Computed values

Hg2P2O7·2H2O (P-1), interstitial Hg, in equilibrium with the phases into which the crystal would decompose by r²SCAN with HSE06 band edges (remark: further charges may be stable) => formation energy with Fermi level in mid gap 1.58 eV
CdZnTe2 (P-4m2), (112) surface, ending in Te over CdZn by r²SCAN+rVV10 => outer atoms move out from slab middle (Te) 0.24 Å
β-NaFeO2-type LiInSe$_2$, Mg on the In site, at the defect's most favorable μ limit by r²SCAN+rVV10 with HSE06 band edges => formation energy with Fermi level at valence band top (charge +1) 0.82 eV, formation energy with Fermi level at valence band top (charge 0) 1.14 eV, formation energy with Fermi level at valence band top (charge -1) 1.69 eV
Ba$_2$TiO$_4$ (P2$_1$/c), Sm on the Ba site, reduced coordinates (0.03, -0.0, 0.3), position 4e by r²SCAN with HSE06 band edges => zero phonon line (hole capture at charge 0) 4.57 eV, relaxation energy (hole capture at charge 0) 1.32 eV, mean phonon energy (hole capture at charge 0) 58 meV, lower bound on the Huang Rhys factor (hole capture at charge 0) 22.9, classical barrier to nonradiative capture (hole capture at charge 0) 2.01 eV, emission peak if radiative (hole capture at charge 0) 3.26 eV
C$_6$H$_8$CdClO$_3$P (C2/c) by r²SCAN+rVV10 => exfoliation energy 21.4 meV/Å², exfoliation energy 21 meV/atom, layer ionisation energy 6.16 eV, layer electron affinity 1.58 eV
Cu₂HgSnTe₄ (I-42m), silicon dissolved at low concentration by r²SCAN+rVV10 (remark: it replaces Sn) => heat of solution at saturation 0.10 eV, change of volume -17.8 Å³ per solute atom
MgP$_4$ (P2$_1$/c), C on the P site, 4e site, x = 0.25, y = 0.21, z = 0.75, in the growth limit that most favours the defect by r²SCAN with HSE06 band edges => formation energy with Fermi level at valence band top (charge 0) 2.66 eV, formation energy with Fermi level at valence band top (charge -1) 2.70 eV
Ti$_6$Ga$_2$C(110) surface (Fm$\bar{3}$m), Ti$_2$Ga$_2$C-terminated, with 4 Ti beneath by DFT-r2SCAN => work function 3.85 eV